- Al₁₀Nb (Fd3̄m, cubic): r2SCAN compression modulus 93 GPa
- Ga₃Ni₁₂V (P4/mmm, tetragonal): r2SCAN density of states at the Fermi level 0.53 per eV per atom
- Zn₅Au₁₂Cu₂ (C2/m, monoclinic): r2SCAN electronic density of states N(EF) with SO coupling 0.30 per eV per atom
- Al₃CuGd (I4mm, tetragonal): r2SCAN average QTAIM atomic volume of Gd 18.7 Å^3, average QTAIM atomic volume of Cu 26.2 Å^3, average QTAIM atomic volume of Al 15.5 Å^3
- CuRb₃F₅ (P4/mbm, tetragonal): HSE06 calculated minimum direct energy gap 5.25 eV
- MnHPO3 (P21/c): r2SCAN+U shifted to the HSE06 gap refractive index along the b axis at 589 nm 1.68, refractive index at 589 nm in a direction 14° from the a axis 1.68, principal index of refraction at λ = 589 nm with vibration direction 49° from c 1.70
- RbSb2F7 (P21/c): r2SCAN+rVV10 heat of formation -2.69 eV atom⁻¹
- Cr₂Mg₂O₇ (P1̄, triclinic): r2SCAN+U net spin moment 0.18 μB/atom